According to r2SCAN meta-GGA, a Zn atom (bonded to 4 O; 3.56 Å from the defect) at an O vacancy (charge +2; the missing O was bonded to 1 Ga and 2 Zn; nearest metals Zn at 2.4 Å, Zn at 2.5 Å, Ga at 3.0 Å, Zn at 3.6 Å and Zn at 3.6 Å) in amorphous In-Ga-Zn-O (In:Ga:Zn = 1:1:2) (remark: not checked against measurements; a learned potential made the glass; without the cell's charged background, about 0.2 eV higher per unit of positive charge; with the core hole its sign may differ) has an initial-state Zn 1s binding-energy shift (relative to its element's mean in the defect-free film) of -0.06 eV and an initial-state Zn 1s binding-energy shift (relative to the same atom without the defect) of 0.05 eV.
At the ωB97M-V/SMD//B3LYP-D4 level, the aqueous oxidation of the Si-Si bond of Si(OSiH3)3-SiH3 (a cluster model of silicon under its native oxide) by HO2⁻ (3 additional explicit water molecules, 1 M etchant, stepwise oxidation) (remark: this method missed its lab check; the change with temperature is unreliable; rough, as its top isn't a saddle) shows a Gibbs energy barrier at 80 °C (largest rise from the reactants or any minimum reached first) of 47.0 kJ/mol and a log10 of the Eyring rate per bond in s⁻¹ (80 °C, 1 mol/L of etchant) of 5.9.
At the r2SCAN+rVV10//rev-vdW-DF2 level, NH3 adsorbed on Ru(0001) precovered with 1.9 (Cp) per nm² (1.59 nm² cell) (remark: the same calculation in rev-vdW-DF2 missed its lab check on clean surfaces; the clean surface's cell may differ in width) shows a change in adsorption energy from the clean surface (positive if weaker) of 0.37 eV.
According to transition-state theory on HSE06-D3(BJ)//r2SCAN+rVV10, the reaction O-H* + HfCp(NMe2)3 → O-Hf(C5H5)(NMe2)2* + HNMe2 (HfCp(NMe2)3 = (cyclopentadienyl)tris(dimethylamido)hafnium) at a full inhibitor layer of trimethoxy(phenyl)silane (bound by SiPh(OMe)3 + H* → SiC8H11O2* + CH4O; 2.1 per nm²) on amorphous SiO2 with 4.1 OH/nm² (10 Pa gas pressure, 1.45 nm² cell) (remark: not checked against measurements; an unconfirmed saddle; one patch of a glass that a learned potential made; the slab has a lower form; with estimated vibrations) has a log10 of the net rate per site in s⁻¹, ignoring competing reactions (150 °C) of -13.6, a log10 of the net rate per site in s⁻¹, ignoring competing reactions (250 °C) of -12.2 and a log10 of the net rate per site in s⁻¹, ignoring competing reactions (350 °C) of -11.3.
At the ωB97M-V/SMD//B3LYP-D4 level, the second transition state in the aqueous oxidation of the Si-H bond of Si(SiH3)(SnH3)(OH)-H (a cluster model of SiGeSn) by HO2⁻ (3 further explicit waters, etchant at 1 mol/L, multistep oxidation; at this point: H-O forms, Si-H breaks, O-O breaks and 2 H transfers) (remark: probably too high, as this functional overestimates saddles with a long O-O bond) shows a Si-H Wiberg bond order (bond to the leaving group) of 0.57, an intrinsic atomic orbital charge on the central Si of 0.91 e and an intrinsic atomic orbital charge on the leaving H of -0.12 e.
According to r2SCAN meta-GGA, a free-standing (001) slab, 1.11 nm thick, of nickel monosilicide (Pnma) ([100] transport at 300 K, 16 atomic layers, two Si-terminated surfaces with an as-cut outer Si–Ni interlayer distance of 0.59 Å) (remark: not checked against measurements) has a ballistic conductance per width (Fermi level shifted by -0.2 eV) of 6.59 G₀/nm, a ballistic conductance per width (Fermi level shifted by -0.1 eV) of 6.27 G₀/nm, a ballistic conductance per width (Fermi level shifted by +0.1 eV) of 6.47 G₀/nm and a ballistic conductance per width (Fermi level shifted by +0.2 eV) of 7.14 G₀/nm.
At the LAK on r2SCAN geometries level, a Ga atom (bonded to 5 O; 3.70 Å from the defect) at interstitial H (charge -1; as H on metal; nearest metals Ga at 1.6 Å, Ga at 2.1 Å, Ga at 2.8 Å, Ga at 2.8 Å and Ga at 3.5 Å) in Ga2O3 with an amorphous structure (remark: such values missed their lab check; a learned potential made the glass; usually not the lowest form at this charge) shows a quadrupole coupling C_Q of ⁷¹Ga of -24.3 MHz.
According to DFT-LDA, Ruddlesden-Popper Sr4Ti3O10 ((001) film at +0.5% biaxial strain, space group Cmce, the ideal Ruddlesden-Popper cell's axes a ≤ b) (remark: the same calculation in r2SCAN+rVV10 missed its lab check; functionals disagree on whether it's polar; its symmetry isn't settled; r2SCAN+rVV10 missed a lab check of how strain shifts anatase's soft mode) has a soft-mode frequency along a of 54 cm-1, a soft-mode frequency along b of 54 cm-1, a soft-mode frequency along c of 183 cm-1, a soft-mode share of the ionic permittivity along a of 0.42, a soft-mode share of the ionic permittivity along b of 0.42 and a soft-mode share of the ionic permittivity along c of 0.30.
At the RPA+rSE@PBEsol//r2SCAN+rVV10 level, H2S on fluorinated rutile SnO2(110) (4.7 terminal F and 4.7 bridging F per nm²) (associative (non-dissociative) adsorption at 0.78 nm⁻²) (remark: not checked against measurements; probably bound too strongly, as single excitations are large; depends on the slab's thickness) shows an adsorption energy (negative if bound) of -0.86 eV.
At the PBEsol + Landauer transport level, the fcc Cu(111) / 1 atomic plane of bcc Ta(110) / fcc Cu(111) junction (bottom-up layer order, 14:10:14 surface meshes in the common cell, largest strain 2.1%, in-plane misorientation of close-packed rows 9° between layers 1 and 2 and 9° between layers 2 and 3, crystal axes of the two leads aligned) (remark: the same calculation in r2SCAN missed its lab check on sharp joins of pure metals; an idealized interface; a layer is distorted or partly rebuilt; a lower structure may exist) shows a specific resistance of 0.976 fΩ m², a mean electron reflection probability of 52.1 % and a Landauer conductance per area of 0.5342 ×10¹⁵ S/m².
According to r2SCAN+rVV10//rev-vdW-DF2, CH3CHOH adsorbed on Rh(111) precovered with 9.9 CO per nm² (1.01 nm² cell) (remark: the same calculation in rev-vdW-DF2 missed its lab check on clean surfaces; includes a transfer of charge that depends on the cell, and is probably overstated; the slab's lower magnetic state isn't used; it binds differently on the clean surface) has a change in adsorption energy from the clean surface (positive if weaker) of 0.05 eV.
At the ωB97M-V//ωB97X-D3(BJ) level, the gas-phase dissociation CoCp(CO)⁻ → CoCp⁻ + CO (remark: not checked against measurements; spin-contaminated; a structure keeps a stray imaginary mode) shows a dissociation energy at 0 K of 1.92 eV.
At the HSE06//r2SCAN+rVV10 level, the reaction H(surface) + HI(g) → I(surface) + H2(g) on Si(111):H, one H on each top Si atom, after substituting I for 7.8 H per nm² (surface area of 1.15 nm² per cell) (remark: r2SCAN+rVV10 missed its lab check on metals) shows a mean reaction energy (from zero up to this coverage) of -0.37 eV and a mean reaction energy (from 5.2 per nm² up to this coverage) of 0.00 eV.
At the PBEsol on r2SCAN+rVV10 geometries level, La in place of Hf at the 180° domain wall on (100) in polar orthorhombic (Pca21) HfO2 (with the tetragonal pattern kept and the polar layers in register, charge -1, defect at (0.5, 0, 0.5) of the non-polar parent's cell, one defect per 51 Å² of wall, wall moving with oxygen staying in its cation tetrahedron) (remark: not checked against measurements; depends on the cell's width) shows a barrier for the same area of wall without the defect of 0.321 eV.
At the r2SCAN+rVV10 level, the reaction Si-Si + H2O → Si-OH + H-Si of one molecule with one Si-Si bond in a-SiOₓ (x = 1.75, Si40O70 model) (avg. over 3 typical bond sites) (remark: this method missed its lab check on reaction energies; the glass is a bond-switching model; many such bonds gave no path) shows a reaction energy (from the free gas and the empty glass, negative if favourable) of -0.36 eV.
According to r2SCAN meta-GGA, an O atom (bonded to 1 In, 1 Ga and 1 Zn; 3.39 Å from the defect) at interstitial H (charge -1; as a hydroxyl; nearest metals Ga at 2.3 Å, Ga at 2.8 Å, In at 3.3 Å, In at 3.3 Å and In at 3.6 Å) in amorphous InGaZnO4 quenched at 270 K/ps (remark: such values missed their lab check; a learned potential made the glass; metals trap two of the electrons, and in HSE06 such forms are almost never as stable as charge +1) has a quadrupole coupling C_Q of ¹⁷O of 4.31 MHz and a field-gradient asymmetry η of 0.45.
At the r2SCAN-D4/SMD//B3LYP-D4 with no outer waters level, the aqueous conversion of [Cd(C3H2O4)(H2O)6] (distorted capped trigonal prismatic, singlet, ligand bound by 1 carboxyl O) to [Cd(C3H2O4)(H2O)3] (trigonal bipyramidal, singlet, ligand bound by 2 carboxyl O) (balanced by liquid water; ligand, in any protonation state: malonate) (remark: not checked against measurements) shows a standard Gibbs energy change at 25 °C of -3.7 kJ/mol.
At the DD-PBE0 on HSE06 geometries level, a nearest-neighbor H_i–H_i pair in w-aluminium nitride (charge -1, spin 1/2, about C3v symmetry, nucleus: N with 4 Al at 1.88 to 1.90 Å, 2.36 Å from the atom with the most spin, mean of 3 alike) (remark: this charge is never the stable one) shows an isotropic ¹⁴N hyperfine coupling a of 6.41 MHz, an axial ¹⁴N hyperfine coupling b (A∥ = a + 2b) of 2.56 MHz, a quadrupole coupling eQVzz/h of ¹⁴N of 0.10 MHz and a net spin on the atom (in its Voronoi cell) of 0.045 electrons.
According to ωB97M-V/SMD//B3LYP-D4, Si–H bond cleavage in SiHF2-H by HF2⁻ in aqueous solution (3 extra explicit H2O, [etchant] = 1 M, associative pathway) (remark: this method missed its lab check; the change with temperature is unreliable) has a Gibbs energy barrier at 80 °C (largest rise from the reactants or any minimum reached first) of 42.2 kJ/mol and a log10 of the Eyring rate per bond in s⁻¹ (80 °C, 1 mol/L of etchant) of 6.6.
At the r2SCAN+rVV10 level, the reaction Si-N + H2O → Si-OH + H-N of one molecule with one Si-N bond in hydrogenated amorphous silicon carbonitride (SiCN:H) with 21% H (modelled as Si46N32C26H28) (at one 1.79 Å bond picked as typical, with the attacked Si bonded to 3 N and 1 C, and the leaving N to 3 Si at angles of 116° and 120° to the bond, in the product) (remark: the glass is a bond-switching model; the attacked bond doesn't fully break) shows a Bader charge of the attacked Si of 3.02 e, a Bader charge of the leaving N of -2.04 e, a Bader charge of the molecule's O of -1.42 e and a Bader charge of the transferred H of 0.46 e.
At the r2SCAN+rVV10 level, a 180° ferroelectric domain wall lying in the (10-10) plane of wurtzite ZnO ((10-10) inversion domain boundary, IDB* structure, ε_xx = ε_yy = +4% with z ∥ c) (remark: this method missed its lab check) shows an expansion across the wall of 5 pm.
According to DFT-LDA, polar orthorhombic (Pca21) ZrO2 with Si on 6.25% of the cation sites ((001) film at -3% biaxial strain, one quasi-random Zr30Si2O64 cell, uniform polarization reversal through the tetragonal structure) (remark: the same calculation in r2SCAN+rVV10 missed its lab check; the tetragonal structure is distorted; real films switch at far lower fields) has an intrinsic coercive field from the path's steepest slope (forward) of 22.0 MV/cm and an intrinsic coercive field from the path's steepest slope (backward) of 25.2 MV/cm.
According to PBEsol ΔSCF on HSE06 geometries, an O atom (bonded to 2 Al at 1.81 to 1.90 Å and 1 Ga at 1.87 Å; 2.7 Å from the defect's centre; 0.8 Å into the amorphous Al2O3 from the interface at the Ga face (0001) of GaN) at an O vacancy (charge 0; 0.8 Å into the amorphous Al2O3 from the interface at the Ga face (0001) of GaN) in a stack of Al2O3 on GaN(0001) (remark: atoms' shifts narrowly missed their lab check; one small model of the interface; the glass has partly ordered) has a core-level O 1s binding-energy shift (relative to the same atom without the defect) of 0.11 eV, an initial-state part of the O 1s shift (relative to the same atom without the defect) of 0.26 eV and a final-state (screening) part of the O 1s shift (relative to the same atom without the defect) of -0.15 eV.
According to ωB97M-V//ωB97X-D3(BJ), the gas-phase dissociative ionization e⁻ + RhMeCl → RhCl⁺ + CH3 + 2 e⁻ (remark: not checked against measurements) has a thermochemical threshold energy at 0 K of 11.08 eV.
According to r2SCAN meta-GGA, a free-standing (111) slab, 3.1 nm thick, of copper (Fm-3m) (slab of 15 atomic layers, ordered F adlayer (9 atoms/nm²) on the top surface, 300 K, transport along [10-1], projected onto atomic spheres) has a share of the ballistic conductance (on the adsorbed F) of 0.8 %, a share of the ballistic conductance (layer 1 from the top) of 5.7 %, a share of the ballistic conductance (layer 2 from the top) of 6.3 %, a share of the ballistic conductance (layer 3 from the top) of 6.6 %, a share of the ballistic conductance (layer 4 from the top) of 6.7 % and a share of the ballistic conductance (layer 5 from the top) of 6.7 %.
According to PW6B95-D3(BJ)//ωB97X-D3(BJ) (ωB97X-V for some structures), the reactant complex of the gas-phase oxygen transfer Ru(PhEt) + N2O → RuO(PhEt) + N2 (triplet; PhEt: ethylbenzene) (remark: not checked against measurements) has an enthalpy at 298 K relative to the separated reactants of -72.7 kJ/mol.
At the r2SCAN meta-GGA level, a Ga atom (bonded to 4 O; 3.15 Å from the defect) at interstitial H (charge -1; as H on metal; nearest metals In at 1.9 Å, Zn at 1.9 Å, Zn at 2.4 Å, In at 2.5 Å and Ga at 3.2 Å) in amorphous In-Ga-Zn-O (In:Ga:Zn = 5:1:6) (remark: such values missed their lab check; a learned potential made the glass; usually not the lowest form at this charge) shows a quadrupole coupling C_Q of ⁷¹Ga of -18.3 MHz and a field-gradient asymmetry η of 0.50.
At the GGA-PBEsol level, LuNiBC (P4/nmm) (relaxed using the r2SCAN functional) shows a ballistic conductance per area (across the (001) plane) of 0.376 ×10¹⁵ S/m², a ballistic conductance per area (across the (100) plane) of 0.311 ×10¹⁵ S/m², a ballistic conductance per area (across the (110) plane) of 0.333 ×10¹⁵ S/m², a ballistic conductance per area (across the (101) plane) of 0.330 ×10¹⁵ S/m² and a ballistic conductance per area (across the (111) plane) of 0.338 ×10¹⁵ S/m².
At the r2SCAN meta-GGA level, a Zn atom (neighbours O at 1.96, 2.03, 2.04 and 2.07 Å; nearest metal Zn at 3.05 Å; 2.4 Å from the defect) at interstitial H (charge +1; as a hydroxyl; nearest metals Zn at 2.4 Å, Zn at 2.4 Å, Zn at 2.6 Å, Zn at 2.8 Å and Zn at 2.8 Å) in amorphous oxide of Ga and Zn in the atomic ratio 1:5 (remark: not checked against measurements; a learned potential made the glass; includes a lasting rearrangement of the glass; without the cell's charged background, about 0.2 eV higher per unit of positive charge; with the core hole its sign may differ) shows an initial-state Zn 1s binding-energy shift (relative to its element's mean in the defect-free film) of 0.43 eV and an initial-state Zn 1s binding-energy shift (relative to the same atom without the defect) of 0.24 eV.
At the PBEsol ΔSCF on r2SCAN+rVV10 geometries level, a surface Al atom (bonded to 3 O, and to O of the adsorbate; 0.3 Å above the adsorbate-free surface's top heavy atom) beside intact adsorbed MoOCl4 on bare α-Al2O3 (0001) substrate (0.73 nm⁻² coverage) (remark: its lab check passed, but had no case like this; partly dissociated, with a bond stretched by over 18%; a bond of the surface opens) shows a core-level Al 2p3/2 binding-energy shift (relative to the substrate's own line) of 0.18 eV.
According to r2SCAN with HSE06 band edges, the Hf_Ta defect in orthorhombic tritantalum pentanitride (4c site, 6 N neighbors at an average distance of 2.08 Å, Δμ_Hf = -3 eV and Δμ_Ta = -1.68 eV relative to the pure elements) (remark: not checked against measurements) has a formation energy with Fermi level at valence band top (charge +3) of -0.75 eV, a formation energy with Fermi level at valence band top (charge +2) of 0.20 eV, a formation energy with Fermi level at valence band top (charge +1) of 1.46 eV, a formation energy with Fermi level at valence band top (charge -1) of 1.83 eV and a formation energy with Fermi level in mid gap of 0.70 eV.
At the HSE06 hybrid DFT level, a Si vacancy near the interface of pseudomorphic Si0.75Ge0.25 on Si(001) (7.5 Å into Si from interface 1, 4-fold Si-coordinated site) (remark: one site in one model) shows a net spin moment (charge state +1) of 1 μB, a shortest distance across the vacancy, Si-Si (charge state +1) of 3.16 Å and a largest Hirshfeld spin of one atom, on Si (charge state +1) of 0.44 μB.